According to r2SCAN, hexagonal Ti3InC2 (titanium indium carbide) in P6_3/mmc, #194 has a wavelength of the dip in reflectivity of 520 nm and a reflectance at the dip minimum of 47 %.
At the r2SCAN level, hexagonal Ti4AlPN2 in P-6m2, #187 shows a wavelength of the dip in reflectivity of 670 nm and a reflectance at the dip minimum of 51 %.
At the r2SCAN+rVV10 level, LaYBiAs in R3m shows a wavelength of the dip in reflectivity of 600 nm and a reflectance at the dip minimum of 33 %.
At the r2SCAN level, tetragonal BiZr2O2 (bismuth zirconium oxide) in I4/mmm, #139 shows a wavelength of the dip in reflectivity of 620 nm and a reflectance at the dip minimum of 34 %.
At the r2SCAN level, tetragonal intermetallic MgAg2Zn in I-4m2, #119 shows a wavelength of the dip in reflectivity of 530 nm and a reflectance at the dip minimum of 70 %.
At the r2SCAN level, rhombohedral Ni3In2Te2 (nickel indium telluride) in R-3m, #166 shows a wavelength of the dip in reflectivity of 390 nm and a reflectance at the dip minimum of 46 %.
According to r2SCAN, Sc4SiSeS2 in P2/m has a wavelength of the dip in reflectivity of 720 nm and a reflectance at the dip minimum of 33 %.
According to r2SCAN, hexagonal intermetallic Hf6NiGa2 in P-62m, #189 has a wavelength of the dip in reflectivity of 700 nm and a reflectance at the dip minimum of 49 %.
According to r2SCAN, CsCl-type RuAl has a wavelength of the dip in reflectivity of 530 nm and a reflectance at the dip minimum of 21 %.
At the r2SCAN level, rhombohedral intermetallic Mg6PdPt in R-3m, #166 shows a wavelength of the dip in reflectivity of 610 nm and a reflectance at the dip minimum of 43 %.
At the r2SCAN level, tetragonal BaCu2Sb2 (barium copper antimonide) in P4/nmm, #129 shows a wavelength of the dip in reflectivity of 670 nm and a reflectance at the dip minimum of 32 %.
At the r2SCAN level, cubic Co2GeS4 in Fd-3m, #227 shows a wavelength of the dip in reflectivity of 470 nm and a reflectance at the dip minimum of 29 %.
According to r2SCAN, tetragonal intermetallic ZrNi2Al5 in I4/mmm, #139 has a wavelength of the dip in reflectivity of 440 nm and a reflectance at the dip minimum of 46 %.
At the r2SCAN+rVV10 level, monoclinic La6PtS5 (lanthanum platinum sulfide) in C2/m, #12 shows a wavelength of the dip in reflectivity of 500 nm and a reflectance at the dip minimum of 11 %.
At the r2SCAN level, cubic intermetallic NiAuSn in F-43m, #216 shows a wavelength of the dip in reflectivity of 580 nm and a reflectance at the dip minimum of 56 %.
At the r2SCAN level, RuAl3 in Cmcm shows a wavelength of the dip in reflectivity of 570 nm and a reflectance at the dip minimum of 42 %.
According to r2SCAN, monoclinic intermetallic Ca3Au4Zn2 in C2/m, #12 has a wavelength of the dip in reflectivity of 500 nm and a reflectance at the dip minimum of 56 %.
At the r2SCAN level, Ca4Cd3In in I4/mmm shows a wavelength of the dip in reflectivity of 620 nm and a reflectance at the dip minimum of 45 %.
According to r2SCAN, bcc Co has a wavelength of the dip in reflectivity of 610 nm and a reflectance at the dip minimum of 33 %.
According to r2SCAN, orthorhombic intermetallic Fe5Cu in Cmmm, #65 has a wavelength of the dip in reflectivity of 410 nm and a reflectance at the dip minimum of 49 %.
At the r2SCAN level, AgMo6Se8 in R-3 shows a wavelength of the dip in reflectivity of 490 nm and a reflectance at the dip minimum of 37 %.
At the r2SCAN+rVV10 level, tetragonal intermetallic Y2Bi in P4/nmm, #129 shows a wavelength of the dip in reflectivity of 690 nm and a reflectance at the dip minimum of 36 %.
At the r2SCAN level, orthorhombic intermetallic YbAg2 in Imma, #74 shows a wavelength of the dip in reflectivity of 700 nm and a reflectance at the dip minimum of 66 %.
At the r2SCAN level, Hf2CoB2 in Cmmm shows a wavelength of the dip in reflectivity of 700 nm and a reflectance at the dip minimum of 41 %.
At the r2SCAN level, ZrNiIr in P63/mmc shows a wavelength of the dip in reflectivity of 460 nm and a reflectance at the dip minimum of 47 %.
According to r2SCAN, Ba2SrYO4 in P2/m has a wavelength of the dip in reflectivity of 480 nm and a reflectance at the dip minimum of 4 %.
According to r2SCAN, tetragonal intermetallic Ru2In2Ga in P4/mbm, #127 has a wavelength of the dip in reflectivity of 440 nm and a reflectance at the dip minimum of 35 %.
At the r2SCAN level, Ti2NbAlC in P4/mmm shows a wavelength of the dip in reflectivity of 690 nm and a reflectance at the dip minimum of 42 %.
At the r2SCAN level, tetragonal Ni2Pt2SnSi (nickel platinum tin silicide) in P4mm, #99 shows a wavelength of the dip in reflectivity of 460 nm and a reflectance at the dip minimum of 45 %.
At the r2SCAN level, trigonal intermetallic YMgAu2Al2 in P-3m1, #164 shows a wavelength of the dip in reflectivity of 550 nm and a reflectance at the dip minimum of 40 %.
At the r2SCAN level, Hf4AgIn in Cmmm shows a wavelength of the dip in reflectivity of 520 nm and a reflectance at the dip minimum of 49 %.
At the r2SCAN level, cubic intermetallic ScRhPdZn in F-43m, #216 shows a wavelength of the dip in reflectivity of 390 nm and a reflectance at the dip minimum of 37 %.